## USbSe in P4/nmm, (100) surface, 4.1 Å film
PBEsol+SOC results
γ_surf: 0.83 J/m^2

## ZrTa2Si2 (1 0 1) surface in P4/mbm, #127, 9.3 Å thick film
HSE results
remark: doubtful: it includes the strain energy of another functional's geometry
γ_surf: 2.81 J/m^2

## Y3Co2Sn3 (0 1 0) surface in C2/m, #12, 6.5 Å thick film
GGA-PBEsol results
γ_surf: 1.57 J/m^2

## RbKC2 in Pnma, (010) surface, 8.6 Å film
GGA-PBEsol results
γ_surf: 0.27 J/m^2